Calculated properties

Compound & Symmetry & Case & Method & Remark & Result \\
\hline
SrSmCoO4 & #107 & - & r²SCAN+U & - & formation energy from the elements -2.72 eV/atom \\
AlNbO4 & #13 & - & HSE06 hybrid DFT & - & ε_∞ 4.35; lowest zone-center optical phonon frequency 156 1/cm; highest Γ-point phonon frequency including LO–TO splitting 894 1/cm \\
Sr3(BO3)2 & R-3c & - & r²SCAN, of the electrons alone, at long wavelengths & - & birefringence Δn 0.117; RI 1.714 \\
Fe7Rh & #229 & (111) slab & r2SCAN meta-GGA & - & surface energy σ 2.66 J/m2 \\
SrNb8O14 & #55 & (101) slab & r2SCAN meta-GGA & - & surface energy σ 1.49 J/m2 \\
Cd3AsCl3 & #62 & - & r²SCAN+rVV10 & - & B_0 36 GPa \\
Ba2ZnGe2O7 & P-421m & - & r2SCAN meta-GGA & - & total magnetic moment per atom 0.00 μB per atom \\
Mg2ZrO4 & #91 & - & r²SCANh & without LO-TO splitting & highest Γ-point phonon frequency 699 1/cm \\